{"formula": "HfSiO4", "sg": "Cmmm", "case": "on the lattice of TiSiO4", "xc": "WC", "mean electron mass [electron masses]": 0.59}
{"formula": "La4SnSe3", "sg": "I4/mmm, no. 139", "xc": "PET-OMat-S (machine-learned potential)", "lowest optical phonon at the zone centre (negative if imaginary) [cm⁻¹]": 62.59}
{"formula": "C18H12N2S2", "sg": "P-1", "case": "at 2 GPa", "xc": "HSE06+D3(BJ)", "calculated band gap [eV]": 0.72}
{"formula": "ZrTaSiGe", "sg": "Pmmm, no. 47", "xc": "revTPSS", "density of states within about 0.2 eV of the Fermi level [states/eV per atom]": 0.501, "mean Fermi velocity [10⁵ m/s]": 5.937}
{"formula": "β-gallium monoselenide", "sg": "P63/mmc, no. 194", "case": "under uniaxial strain of -1% in the [11-20] direction", "xc": "rev-vdW-DF2", "energy relative to the unstrained cell [meV/atom]": 0.729, "uniaxial stress, positive in tension [GPa]": -0.855}
{"formula": "Ba2CdS3", "sg": "P-3m1, no. 164", "xc": "DFT-PBEsol", "shear modulus (Hill average) [GPa]": 16.51, "Young's modulus (Hill average) [GPa]": 45.00, "elastic constant C11 [GPa]": 71.96, "elastic constant C12 [GPa]": 52.22, "elastic constant C13 [GPa]": 41.72}
{"formula": "WV2C", "sg": "Cmcm, no. 63", "xc": "DFT-r2SCAN", "refractive index at 193 nm": 1.758}
{"formula": "MnAl (manganese aluminum)", "sg": "P4/mmm, no. 123", "case": "under uniaxial strain of +1.5% in the [110] direction", "xc": "PBEsol+SOC", "density of states within about 0.2 eV of the Fermi level [states/eV per atom]": 0.551, "largest spin moment on one atom [μB]": 2.258, "largest orbital moment on one atom, in size [μB]": 0.031, "experiment": "unstrained MnAl (τ, P4/mmm): ordered moment = 1.94 μB (for Mn)"}
{"formula": "beta-dialuminium titanium pentaoxide", "sg": "Cmcm, no. 63", "case": "(001) in-plane biaxial strain of -1.2%", "xc": "DFT-r2SCAN", "calculated smallest direct gap [eV]": 3.762}
{"formula": "AgAl3P2Se2", "sg": "P-4m2, no. 115", "xc": "WC", "remark": "doubtful: it includes the strain energy of another functional's geometry", "energy of formation [eV per atom]": -0.57}
{"formula": "FeTlAl", "sg": "I4mm, no. 107", "xc": "DFT (LDA)", "net moment [μB per atom]": 0.00}
{"formula": "CaBiSeS", "sg": "R3m", "xc": "DFT-HSE06", "remark": "doubtful: it includes the strain energy of another functional's geometry", "energy of formation [eV per atom]": -0.96}
{"formula": "MoAg4", "sg": "I4/m, no. 87", "xc": "vdW-DF2", "volume [Å³ per atom]": 19.7}
{"formula": "VMnIrAu", "sg": "Pmmm", "xc": "optB88-vdW", "remark": "doubtful", "density of states within about 0.2 eV of the Fermi level [states/eV per atom]": 0.560, "mean Fermi velocity [10⁵ m/s]": 3.534, "spin polarisation near the Fermi level [%]": -57.36, "largest spin moment on one atom [μB]": 2.861}
{"formula": "Ti4RuCo4Ni", "sg": "P4/mmm", "case": "+1.5% biaxial strain in the (001) plane", "xc": "DFT-r2SCAN", "lattice constant a [Å]": 3.060, "lattice constant c [Å]": 13.79, "density [g/cm³]": 7.550, "mean distance to the nearest neighbour [Å]": 2.518, "shortest distance from Ru to its first shell of neighbours [Å]": 2.655, "longest distance from Ru to its first shell of neighbours [Å]": 3.060}
{"formula": "ZrV3", "sg": "P4/nmm, no. 129", "xc": "MS1", "density of states within about 0.2 eV of the Fermi level [states/eV per atom]": 1.479}